bare Al(111), reaction AlCl3 → AlCl2* + Cl* (dissociative adsorption), 1.10 nm² cell by RPBE//r2SCAN+rVV10 (remark: not checked against measurements) -> adsorption energy before reaction (negative if bound) -0.42 eV, E(product) − E(separated reactants) -0.07 eV, reaction energy relative to the separated reactants, product at the best site found -0.17 eV
Q³ α-cristobalite SiO2(101) surface (4.9 SiOH nm⁻²), band of the Si-O stretch of O bonded to Si and Ta (mixed with the Ta-O stretch of O bonded to Si and Ta; one mode per cell) at the reacting site after the step Ta-O-H* + HfCl4 → Ta-O-HfCl3* + HCl (earlier: TaCl5 binds at O-H and loses Cl as HCl, then H2O replaces the grafted group's Cl with OH, releasing HCl (four times)), 1.6 nm² surface cell by rev-vdW-DF2 (remark: the product may have lower forms) -> mean internuclear distance r of the bonds taking part in the stretch 1.629 Å
bare c(4×4)β-reconstructed GaAs(001) surface, reaction Te(C2H5)2(g) → TeC2H5* + C2H5* (dissociative adsorption) at the two atoms of one dimer (bare As and bare As), for the centre dimer of a block in a cell of 1.28 nm² by r2SCAN+rVV10 -> ZPE contribution to the surface reaction barrier Ea, referenced to the adsorbed reactant -0.16 eV, zero-point energy correction to the transition-state energy relative to the separated reactants -0.15 eV, zero-point energy correction to the adsorption energy before reaction 0.01 eV, difference in zero-point energy between the product and the separated reactants (product minus reactants) 0.00 eV
divanadium nitride (P-31m), vacancy-mediated Fe diffusion, V-site substitutional–vacancy pair, vacancy also on the V site by RPBE on r2SCAN geometries (remark: not checked against measurements) -> solute–vacancy binding enthalpy at 0 K (positive when the pair is bound) 0.32 eV
amorphous multicomponent oxide with In, Ga and Zn cations in a mole ratio of 2:1:3, O atom (bonded to 1 In and 2 Ga; 3.46 Å from the defect) at an O vacancy (charge +2; the missing O was bonded to 2 In and 1 Zn; nearest metals In at 2.3 Å, In at 2.5 Å, Zn at 2.8 Å, Ga at 2.9 Å and Ga at 3.0 Å) by LAK on r2SCAN geometries (remark: such values missed their lab check; a learned potential made the glass) -> nuclear quadrupole coupling constant C_Q of ¹⁷O 4.47 MHz
amorphous multicomponent oxide with In, Ga and Zn cations in a mole ratio of 3:2:1, In atom (bonded to 5 O at 2.00 to 2.24 Å), melt-quench model no. 6, without defects by LAK on r2SCAN geometries (remark: such values missed their lab check, which had only other elements; a learned potential made the glass) -> C_Q (e²qQ/h) of ¹¹⁵In -346 MHz
amorphous In-Zn mixed oxide with a molar In-to-Zn ratio of 2:1, O atom (bonded to 2 In and 2 Zn; 3.02 Å from the defect) at an O vacancy holding one H (charge +1; as H on metal; the missing O was bonded to 3 In; nearest metals In at 1.7 Å, In at 2.0 Å, In at 3.3 Å, Zn at 3.5 Å and In at 3.6 Å) by LAK on r2SCAN geometries (remark: such values missed their lab check; a learned potential made the glass; includes a lasting rearrangement of the glass) -> nuclear quadrupole coupling constant C_Q of ¹⁷O 2.40 MHz
amorphous Ga-Zn mixed oxide with a molar Ga-to-Zn ratio of 5:1, O atom (neighbours Ga at 1.82 Å (which has 4 O), Ga at 1.86 Å (3 O), Zn at 1.95 Å (3 O); 2.93 Å from the defect) at an O vacancy (charge 0; the missing O was bonded to 3 Ga; nearest metals Ga at 1.4 Å, Ga at 1.6 Å, Ga at 2.6 Å, Ga at 3.3 Å and Ga at 3.3 Å) by r2SCAN with half a core hole (remark: such values missed their lab check; a learned potential made the glass; includes a lasting rearrangement of the glass) -> change in oxygen K-edge X-ray absorption onset energy from that of the same atom without the defect -0.32 eV, O K-edge XAS centroid shift vs. the same atom in the defect-free structure 0.18 eV
amorphous Ga-Zn mixed oxide with a molar Ga-to-Zn ratio of 1:1, Ga atom (bonded to 4 O; 3.55 Å from the defect) at an O vacancy holding one H (charge -1; as H on metal; the missing O was bonded to 2 Ga and 1 Zn; nearest metals Ga at 1.7 Å, Ga at 2.0 Å, Zn at 2.2 Å, Ga at 3.6 Å and Ga at 3.6 Å) by LAK on r2SCAN geometries (remark: such values missed their lab check; a learned potential made the glass; metals trap two of the electrons) -> ⁷¹Ga NMR quadrupolar coupling parameter C_Q -21.7 MHz
alpha-alumina, Ir incorporated on the Al sublattice, charge +2, spin 1, about C1 symmetry, nucleus: Ir with 6 O at 1.87 to 1.98 Å, part of the defect and with the most spin by DD-PBE0 on HSE06 geometries (remark: transition-metal guests' couplings missed their lab check; the orbital term is left out, and may be large; the isotropic part lacks core polarization) -> anisotropic ¹⁹³Ir hyperfine constant b (A∥ = a + 2b) 11.3 MHz
AlN (P63mc), C on Al's site at the threading edge (a-type) dislocation, Burgers vector 1/3⟨11-20⟩, line along [0001], glide plane (1-100), core structure: 4 ring, one defect per 10.0 Å of line by r2SCAN -> distance between carbon and its closest atom in the bulk, charge +1 1.57 Å, Löwdin charge of C in the bulk, charge state +1 0.46 e
bare (110)-oriented surface of rutile-structured TiO2, surface Ti atom (bonded to 4 O, and to 2 F of the adsorbate; 1.2 Å below the adsorbate-free surface's top heavy atom; Ti-O 1.82 to 2.00 Å, Ti-adsorbate F 1.87 to 2.13 Å) beside reacted MoF6 (split into F4MoO (with O from the slab, on O and Ti) and 2 × F (on Ti)), 0.87 nm⁻² coverage by r2SCAN ΔSCF on r2SCAN+rVV10 geometries (remark: its lab check passed, but had no case like this; other products may be lower; less sure, as electrons probably drifted into a level that the hole pulls down; less sure for a transition metal in a compound) -> binding energy offset of the titanium 2p3/2 photoemission peak from the substrate's own peak 0.50 eV, Ti 2p3/2 final-state shift vs. the substrate line 0.16 eV
fluorinated m-HfO2(001) with 7.6 bridging F/nm², surface Hf atom (bonded to 4 O and 2 F, and to O of the adsorbate; 1.0 Å below the adsorbate-free surface's top heavy atom) beside intact adsorbed EtOH, 0.95 nm⁻² coverage by r2SCAN on r2SCAN+rVV10 geometries (remark: one of several forms of this termination; the surface is metastable, as it has a lower form) -> Bader charge on Hf in the ground state 2.67 e, Bader charge of Hf with the core hole (hole charge included) 2.85 e
3C-SiC (space group F-43m) doped with 1.5×10²¹ cm⁻³ S occupying 3.12% of the Si sites, periodically repeated neutral impurity with 3m point symmetry, at the pure host's r2SCAN lattice constants, SOC not included by HSE06 on r2SCAN geometries (remark: not checked against measurements) -> energy shift upon doping of the lowest component of the split valence band maximum -0.070 eV, spectral weight carried by the lowest component of the split valence band maximum 64 %, ΔE on doping of the 2nd-lowest split VBM level 0.131 eV, VBM spectral weight (second split component from the bottom) 27 %
2H-tungsten disulfide (P63/mmc), pair made of N incorporated on the S sublattice and Nb incorporated on the W sublattice, 2H polytype, at the measured lattice, charge 0, atom: W with 1 N at 2.00 Å and 5 S at 2.40 to 2.43 Å, 2.0 Å from the defect by r2SCAN -> ground-state Bader charge of W 1.53 e, defect-induced change in the Bader charge on tungsten 0.15 e
monoclinic ZrO2 (P21/c), interstitial N, net spin 0 μB at charge -1 and 1 μB at charge -2 by DD-r2SCAN (remark: one charge is never the lowest (negative U)) -> double acceptor level (-1/-2) above Ev 4.80 eV, double acceptor level (-1/-2) below Ec 1.21 eV
amorphous Ga2O3, O atom (neighbours Ga at 1.87 Å (which has 4 O), Ga at 1.91 Å (4 O), Ga at 1.92 Å (3 O); 3.22 Å from the defect) at an O vacancy (charge 0; the missing O was bonded to 3 Ga; nearest metals Ga at 1.4 Å, Ga at 1.7 Å, Ga at 2.5 Å, Ga at 3.3 Å and Ga at 3.4 Å) by LAK ΔSCF on r2SCAN geometries (remark: not checked against measurements; a learned potential made the glass) -> O 1s core-level shift (CLS) from the mean O binding energy in the pristine film 0.15 eV
amorphous multicomponent oxide with In, Ga and Zn cations in a mole ratio of 1:1:2, Ga atom (bonded to 4 O at 1.81 to 1.87 Å), melt-quench model no. 7, without defects by r2SCAN with semicore states (remark: such values missed their lab check; a learned potential made the glass) -> ⁷¹Ga NMR quadrupolar coupling parameter C_Q 21.1 MHz
clean β-Si3N4(0001) surface, band of the C-H stretch of CH3 bonded to Si (the higher in wavenumber of 2 such; one mode per cell) at the reacting site after the step SiMe3(NMe2) → SiMe3* + NMe2*, 1.5 nm² surface cell by PBEsol (remark: not checked against measurements; the product may have lower forms) -> IIR per cell (E ⊥ surface) 0.0 km/mol
the reaction N(CH3)2* → CH3NCH2* + H* on Si-terminated Mo5Si3(110) by RPBE//rev-vdW-DF2 -> Ea from the adsorbed reactant 1.40 eV
migration of H along a Σ3 [1-10](112) symmetric tilt grain boundary in fcc-Ir by PBEsol (remark: the same calculation in r2SCAN missed its lab check) -> E_segr vs the solute in its ground-state site in bulk Ir (<0 = bound) -0.63 eV
a W vacancy near the interface of amorphous HfO2 on monolayer WSe2, 3.2 Å into the monolayer WSe2 from interface 2, at a site bonded to 6 Se by r2SCAN+rVV10 (remark: one site in one model; shallow levels aren't counted; the carrier is trapped on other atoms nearby; a broken-symmetry spin state) -> most stable charge state for EF at the valence band maximum of monolayer WSe2 0.00 e, thermodynamically stable charge state q at EF = Ec of monolayer WSe2 -4 e
gas-phase dissociation NbCl4(NEtMe) → NbCl3(NEtMe) + Cl by PBE0-D3(BJ)//ωB97X-D3(BJ) (remark: not checked against measurements) -> bond dissociation energy D_0 3.03 eV
CH3CH(CH3)OH(ads) → CH3CH(CH2)OH(ads) + H(ads) on Ru(0001) at a CH3 precoverage of 5.9 nm⁻², supercell area of 1.02 nm² by RPBE//rev-vdW-DF2 (remark: any barrier to entering the layer is left out) -> TS energy vs. gas-phase reactant 1.53 eV
gas-phase dissociation W(CO)4(NMe3) → W(CO)3(NMe3) + CO by ωB97M-V//ωB97X-D3(BJ) (remark: not checked against measurements) -> bond dissociation energy D_0 1.70 eV
solid Hg(C9H18NS2)2 (C9H18NS2 has SMILES CC(C)CN(CC(C)C)C(=S)[S-]), molecular crystal, sp. gr. C2/c, Z(primitive) = 4 by rev-vdW-DF2 -> mean bond length ⟨d(Hg–S)⟩ 2.622 Å, shortest H···H contact between neighboring molecules 2.10 Å, minimum intermolecular S–H distance 3.00 Å, minimum intermolecular C–H distance 2.88 Å, minimum intermolecular Hg–S distance 3.68 Å
polar Pca2₁ phase of HfO2 with 6.25 cat.% Sn, Hf30Sn2O64 SQS (one configuration), (111) film strained biaxially by +2%, collective polarization reversal with role reversal of polar and spacer layers by LDA (remark: the same calculation in r2SCAN+rVV10 missed its lab check; real films switch at far lower fields) -> intrinsic switching field from the maximum slope of the energy path, forward 15.9 MV/cm, intrinsic coercive field for backward switching, from the steepest slope of the energy path 15.9 MV/cm
amorphous multicomponent oxide with In, Ga and Zn cations in a mole ratio of 1:1:4, Zn atom (bonded to 4 O; 3.44 Å from the defect) at an O vacancy (charge +2; the missing O was bonded to 4 Zn; nearest metals Zn at 1.9 Å, Zn at 2.0 Å, Zn at 2.2 Å, Zn at 2.5 Å and Zn at 3.4 Å) by LAK on r2SCAN geometries (remark: such values missed their lab check; a learned potential made the glass; includes a lasting rearrangement of the glass) -> ⁶⁷Zn NQCC (C_Q) 23.2 MHz
the first transition state in the aqueous cleavage of the Si-O bond of Si(OSiH3)2(OH)-OH (a cluster model of SiO2) by F⁻ with NH4⁺, 3 further explicit waters, etchant at 1 mol/L, its parts already together, associative path; at this point: Si-F forms by B3LYP-D4/C-PCM -> interatomic distance r(Si-O) for the bond to the departing group 1.657 Å, imag. freq. (abs. value) 121 cm-1, Si···F distance for the bond being formed 2.083 Å, ∠(forming bond, bond to LG) 83 deg
W substituting for Al at the coincidence interface of RuAl(110) with N-terminated TiN(111), one solute atom per 1.64 nm², matched at 13:21 surface cells, rotated by 11.3°, TiN strained by 1.7% and -1.2% by PBEsol (remark: the same calculation in r2SCAN missed its lab check; an idealized interface, with no sites tried inside the TiN) -> change in ideal work of separation per segregant atom, Rice-Wang thermodynamic model, segregant on the RuAl fracture surface (negative if embrittling) -0.10 eV
substitutional Nb at a lattice site 1.9 Å below the ferromagnetic Co(0001) surface by rev-vdW-DF2 (remark: this method missed its lab check on pure metals) -> substitution energy of Nb for Co relative to solid Nb and ferromagnetic bulk Co 0.12 eV, E_seg (vs. equivalent site 4.0 Å deep, negative when this site is preferred) -0.06 eV
C (Fd-3m), Be on C's site next to a vacancy of C, charge -3, spin 1/2, about Cs symmetry, nucleus: C with 4 C at 1.54 to 1.56 Å, 2.48 Å from the atom with the most spin, mean of 2 alike by HSE06 -> A(¹³C) principal value (smallest in magnitude) 15.0 MHz, intermediate-magnitude principal value of the ¹³C hyperfine tensor 15.2 MHz, ¹³C hyperfine tensor eigenvalue with the largest absolute value 22.0 MHz, part of the ¹³C hyperfine constant a_iso due to core-electron spin polarization -2.13 MHz